Simulation summary

## Hf2Ni2Sn (P42/mnm), (101) surface
r2SCAN results
remark: on (101), next to Hf and Ni, at a higher saddle than the lowest, with the bond at 1.82 Å
r2SCAN transition-state energy for N$_2$ dissociation: -0.37 eV

## (201) Ta$_3$GeSi$_5$ surface (C2, No. 5)
r2SCAN results
remark: on (201), next to Ta, at a higher saddle than the lowest, with the bond at 1.30 Å
r2SCAN transition-state energy for N$_2$ dissociation: 0.71 eV

## LaSn (Pnma), (410) surface
r2SCAN results
remark: on (410), next to La, at a higher saddle than the lowest, with the bond at 1.22 Å
r2SCAN transition-state energy for N$_2$ dissociation: 0.31 eV

## (1131) TiAl$_{12}$ surface (Cmmm, No. 65)
r2SCAN results
remark: on (1 13 1), next to Al and Ti, at a higher saddle than the lowest, with the bond at 1.22 Å
r2SCAN transition-state energy for N$_2$ dissociation: 0.58 eV

## TaWB2 (C2/m), (211) surface
r2SCAN results
remark: on (211), next to Ta and W, at a higher saddle than the lowest, with the bond at 1.22 Å
r2SCAN transition-state energy for N$_2$ dissociation: 0.62 eV

## (100) La$_4$GaTe$_3$ surface (Pm$\bar{3}$m, No. 221)
r2SCAN results
remark: on the La2GaTe side of (100), next to Ga and La, at a higher saddle than the lowest, with the bond at 1.92 Å
r2SCAN transition-state energy for N$_2$ dissociation: 0.15 eV

## (010) La$_3$Ge$_2$Si surface (Pnma, No. 62)
r2SCAN results
remark: on (010), next to La and Si, at a higher saddle than the lowest, with the bond at 1.45 Å
r2SCAN transition-state energy for N$_2$ dissociation: -0.13 eV

## (210) HfCoP surface (Pnma, No. 62)
r2SCAN results
remark: on (210), next to Co and Hf, at a higher saddle than the lowest, with the bond at 1.98 Å
r2SCAN transition-state energy for N$_2$ dissociation: 1.310 eV

## (0001) TaAl$_{12}$ surface (P6$_3$/m, No. 176)
r2SCAN results
remark: on (0001), next to Al and Ta, at a higher saddle than the lowest, with the bond at 1.87 Å
r2SCAN transition-state energy for N$_2$ dissociation: 0.44 eV

## Sr5In (P21/c), (100) surface
r2SCAN results
remark: on (100), next to In and Sr
r2SCAN transition-state energy for N$_2$ dissociation: -0.19 eV

## (001) YThSi$_2$ surface (C2/c, No. 15)
r2SCAN results
remark: on (001), next to Th and Y, at a higher saddle than the lowest, with the bond at 1.23 Å
r2SCAN transition-state energy for N$_2$ dissociation: -0.63 eV